DFT results

Formula	Space group	Theory	Shear modulus G [GPa]	E [GPa]
orthorhombic chromium(III) arsenate	Pnma	r2SCAN+U	67	166
orthorhombic PtY3	Pnma	PBEsol	20	53
A15 AuTa3	-	r2SCAN+rVV10	86	228
orthorhombic VZn2N3	Cmc21	r2SCAN	67	178
CaAu2Sn3	C2/m	r2SCAN	19	51
tetragonal In31FeO32	I4mm	r2SCAN	27	75
rhombohedral BiLuTe3	R3m	r2SCAN+rVV10	20	50
Pr2VO4(AsO4)	I-4m2	r2SCAN	42	112
monoclinic W16SnBa7O48	Cm	r2SCAN+U	31	82
Ca2Mn2As2O	C2/m	r2SCAN	35	89
orthorhombic IrLaCa2	Pnma	r2SCAN+rVV10	20	51
monoclinic Fe3Mn2Li5O10	C2/c	r2SCAN+U	83	208
rhombohedral Zr8C5	R-3m	r2SCAN	101	250
tetragonal Li4OBr2	I4/mmm	r2SCAN	24	58
monoclinic Mo4Sr5Ba7N16	P21	r2SCAN	29	74
cubic Ga2Ni6Nd3	Im-3m	r2SCAN	45	116
orthorhombic potassium trichlorocuprate(I)	Pnma	r2SCAN	12	30
tetragonal Au3Pd12Sb	P4/mmm	r2SCAN	41	115
tetragonal Ni4ZrAs2	P42/mnm	r2SCAN	72	192
cubic Th3YN	Pm-3m	r2SCAN	44	111
tetragonal Cr4CaC4	I4/m	r2SCAN	99	253
monoclinic SnCdCu2TeSe3	Cm	r2SCAN+rVV10	21	56
trigonal ReRu5Ca24O36	P-3	r2SCAN	59	151
Ga2GeSe	I-42d	r2SCAN	36	89